Simulation summary

## aqueous germanium–germanium bond oxidation in the Ge(GeH3)(OH)F–GeH3 cluster model of Ge with HO2⁻ as the oxidant, 3 additional explicit water molecules, 1 M etchant, stepwise oxidation
ωB97M-V/SMD//B3LYP-D4 results
remark: this method missed its lab check; probably too high, as this functional overestimates saddles with a long O-O bond; ωB97M-V's barriers for Ge and SiGe are far above those from measured etch rates
electronic part (gas phase) of the Gibbs activation barrier at 25 °C: 106.4 kJ mol⁻¹
implicit-solvent correction to the activation free energy at 25 °C: -20.4 kJ mol⁻¹
ΔZPVE term in ΔG‡ (25 °C): -8.2 kJ mol⁻¹
finite-temperature enthalpy correction to the Gibbs free energy barrier (without ZPVE) at 25 °C: 1.0 kJ mol⁻¹
entropic component of the activation free energy (−TΔS, 25 °C): -3.5 kJ mol⁻¹

## interstitial H near the interface of pseudomorphic Ge on Si(001), 4.1 Å into the Si from interface 1, bonded to 2 Si at charge +1, bonded to 1 Si at charge -1, Fermi level at the VBM of Ge, against H2 molecules
HISS results
remark: one site in one model; not checked against measurements
formation energy (q = 0): 1.87 eV
formation energy (q = -1): 1.77 eV

## low quartz (silica), P on the Si site next to P on the Si site, total magnetic moment 0 μB for q = +2 and 1 μB for q = +1
r2SCAN meta-GGA results
remark: one charge is never the lowest (negative U); the pair isn't bound at some charges
configuration coordinate displacement ΔQ for the +2/+1 transition: 5.38 amu^½ Å
maximum ionic displacement between the +2 and +1 charge states: 0.62 Å

## ZB indium phosphide, Mg on the In site next to H at an interstitial site, charge 0, C3v symmetry, local vibrational mode: the 2nd highest of 8, shared by the defect's H and Mg, 2-fold degenerate
RPBE at r2SCAN's lattice results
remark: the cell may be too small
vibrational wavenumber in the harmonic approximation using a cell with 64 sites and a single k point: 442 cm-1

## perovskite superlattice with CaTiO3 and CaZrO3 layered parallel to the (001) plane, 1:1 cation layers per repeat, no external stress
DFT (PBEsol) results
remark: not checked against measurements
energy of formation from the perovskites, 0.5 CaTiO3 + 0.5 CaZrO3: 68.5 meV per formula unit

## α-gallium nitride, Na on the Ga site, charge -1, Cs but nearly C3v symmetry, local vibrational mode: the 8th highest of 8, mostly of atoms other than the defect's Na, in a phonon gap
r2SCAN meta-GGA results
remark: its lab check passed, but had no case like this; a nearby empty level may soften the modes too much
harmonic vibrational wavenumber: 470 cm-1
mode wavenumber in the harmonic approximation (one N 2.22 Å from the defect's Na labelled as ¹⁵N rather than ¹⁴N): 458 cm-1

## the reaction Mo(C6H6)2* → Mo(C6H6)* + C6H6* on Si-terminated tetragonal MoSi2(112) precovered with 3.6 N(CH3)2 per nm², 1.65 nm² cell
r2SCAN+rVV10//rev-vdW-DF2 results
remark: the same calculation in rev-vdW-DF2 missed its lab check on clean surfaces' barriers; the barrier may be too high, as the path starts above the reactants' lowest state; the clean surface's value is doubtful; only an estimate, as no saddle converged; it binds differently on the clean surface
transition-state destabilisation relative to the clean surface, both energies referenced to the gas (positive = less stable): 0.23 eV

## clean rutile TiO2(110) surface after O → 2 Br exchange at 5.2 O sites per nm², 1.15 nm² surface cell
rev-vdW-DF2//r2SCAN+rVV10 results
remark: a rebuilt layer, which a real surface needn't reach; sensitive to the slab's thickness
change in the vacuum level from the unmodified surface, with potentials aligned deep in the slab: 0.77 eV